| Formula | Space group | Case | Method | Remark | Result |
|---|---|---|---|---|---|
| Cd2Zn3Se3Te2 | R3m | - | LDA | doubtful: it includes the strain energy of another functional's geometry | ΔE_f -0.46 eV atom⁻¹ |
| HgTe | F-43m | -1% uniaxial strain along [111] | r²SCAN+rVV10 | - | E_strained − E_unstrained 0.501 meV atom⁻¹; σ (uniaxial, tension positive) -0.483 GPa |
| Sc2ZrTiCu8 | I4/mmm | - | r²SCAN | - | lowest optical phonon frequency at Γ (imaginary shown as negative) 37.67 cm-1 |
| RhPt | Pmmn | - | PBEsol+DMFT | - | maximum long-time d-shell magnetic moment in the paramagnetic phase 0.197 μB; largest instantaneous d-shell moment m_inst 1.315 μB; mass enhancement factor 1.164 |